- ScCrC2 (P63/mmc, hexagonal): GGA-PBE electronic density of states near the Fermi level (within about 0.2 eV) 0.461 states/eV per atom
- YScFe4 (F-43m), neutral Y vacancy, 24-atom cell: GGA-PBEsol average nearest-neighbor outward relaxation at the defect site -0.076 Å, largest displacement of a host atom 0.355 Å
- ThRh2Si2 (I4/mmm, tetragonal), (100) facet, 6.1 Å film: r²SCAN average nearest-neighbour interatomic distance 2.504 Å, distance between the top and bottom atomic planes of the slab 4.264 Å, minimum nearest-neighbour distance 2.311 Å
- TlGaSe2 (I4/mcm, tetragonal), (100) facet, 3.9 Å film: r²SCAN CBM depth below vacuum 4.5 eV